First-principles data

Sr2IrO4 in I4/mmm / r2SCAN / density of states within about 0.2 eV of the Fermi level 0.492 states/eV per atom
Li3Sb in P4/mmm / r2SCAN / density of states within about 0.2 eV of the Fermi level 0.455 states/eV per atom / mean Fermi velocity 5.428 10⁵ m/s